Q: What does r²SCAN+rVV10 give for charge-compensated Ba-doped tetragonal ZrO2 (P42/nmc) with Ba on 3.12% of cation sites and vacancies on 1.56% of O sites (in-plane lattice fixed to the polar phase's (111) plane at +3% biaxial strain, most stable orientation of this phase, one Zr31BaO63 special quasirandom structure) (remark: the tetragonal cell is distorted, and is tetragonal only on average)?
A: The effective coordination number of Ba is 7.5, the mean bond length of Ba is 2.625 Å, the effective coordination number of Zr is 6.3, the mean bond length of Zr is 2.143 Å, the effective coordination number of O is 3.2 and the mean bond length of O is 2.148 Å.

Task: estimate the r²SCAN+rVV10 result for the P21/c monoclinic phase of HfO2 with Ba dopants at 3.12% of cation sites and charge-neutralizing O vacancies at 1.56% of sites (in-plane lattice fixed to the polar phase's (001) plane at +1% biaxial strain, most stable orientation of this phase, one Hf31BaO63 special quasirandom structure).
Answer: effective coordination number of Ba 5.8, mean bond length of Ba 2.553 Å, effective coordination number of Hf 6.6, mean bond length of Hf 2.131 Å, effective coordination number of O 3.4 and mean bond length of O 2.133 Å